First-principles data

We ran PET-OMat-S (machine-learned potential) on a Br dopant on an As site in rock salt indium arsenide [Fm-3m] (1 of 16 replaced) and found that its substitutional energy is -1.39 eV.
We ran HISS on the (11-20) surface of LiRaFeF6 [P312] (10.6 Å film) and found that its E_vac − E_VBM is 9.95 eV.
When Cs2Rb4Au6Sb3As [Pm] is calculated with PBEsol, the V/N is 32.2 Å³ per atom.
We ran r²SCAN on a neutral Cu vacancy (site 4 of 5) in NiCu7 [P2/m] (32-atom cell) and found that its mean radial displacement of the defect's first coordination shell (positive outward) is -0.023 angstrom and its largest displacement of a host atom is 0.026 angstrom.